Computed values

Ir2RhTa in P4/mmm, same cell size and shape as TaRhNi2; r2SCAN; density of states within about 0.2 eV of the Fermi level: 0.314 states/eV per atom; mean Fermi velocity: 7.277 10⁵ m/s
InRh3 in I4/mmm, same cell size and shape as Pd3In; rev-vdW-DF2; density of states within about 0.2 eV of the Fermi level: 1.183 states/eV per atom; mean Fermi velocity: 1.688 10⁵ m/s
GaAl2CuLa in I4mm, +1.5% (001) biaxial strain; r2SCAN+SOC; density of states within about 0.2 eV of the Fermi level: 0.283 states/eV per atom; energy relative to the unstrained cell: 3.487 meV/atom; mean in-plane stress, positive in tension: 1.955 GPa
Sr2RhGa in R3m; r2SCAN; density of states within about 0.2 eV of the Fermi level: 0.674 states/eV per atom; Drude plasma energy (mean over directions): 3.780 eV; Drude plasma energy (in the basal plane): 4.151 eV; Drude plasma energy (along c): 2.900 eV; resistivity times mean free path, ρλ (mean over directions): 19.10 10⁻¹⁶ Ω m²; resistivity times mean free path, ρλ (in the basal plane): 16.77 10⁻¹⁶ Ω m²
TiCo2In in Fm-3m; OFR2; density of states within about 0.2 eV of the Fermi level: 0.396 states/eV per atom; mean Fermi velocity: 3.856 10⁵ m/s; spin polarisation near the Fermi level: 72.42 %; largest spin moment on one atom: 0.732 μB
LaPtZn in P63/mmc; PBEsol+SOC (remark: doubtful); density of states within about 0.2 eV of the Fermi level: 0.695 states/eV per atom
AgNiTi2 in P4mm; SCAN; density of states within about 0.2 eV of the Fermi level: 0.593 states/eV per atom; mean Fermi velocity: 3.455 10⁵ m/s
TiZrSi2 in C2/m; WC; density of states within about 0.2 eV of the Fermi level: 0.557 states/eV per atom; mean Fermi velocity: 4.186 10⁵ m/s
AuPtNb2 in I4/mmm; LDA; density of states within about 0.2 eV of the Fermi level: 0.699 states/eV per atom; mean Fermi velocity: 5.432 10⁵ m/s
cubic Laves phase Rh2La; PBEsol+SOC; density of states within about 0.2 eV of the Fermi level: 0.555 states/eV per atom
Y2C in Cmcm; PBEsol; density of states within about 0.2 eV of the Fermi level: 0.931 states/eV per atom; energy relative to the R-3m structure: 88.07 meV/atom
Ti4AsSbBi2 in P2/m; LDA; density of states within about 0.2 eV of the Fermi level: 0.657 states/eV per atom
Zn2Pd2Ca in I4/mmm; HSE12s; density of states within about 0.2 eV of the Fermi level: 0.303 states/eV per atom
Pb2Si3 in C2/m; r2SCAN; density of states within about 0.2 eV of the Fermi level: 0.067 states/eV per atom
TiIrGeSi in P4mm, on the lattice of RuIrGeSi; vdW-DF2; density of states within about 0.2 eV of the Fermi level: 0.496 states/eV per atom; mean Fermi velocity: 3.962 10⁵ m/s
Al2PdAg in Fm-3m; WC; density of states within about 0.2 eV of the Fermi level: 0.205 states/eV per atom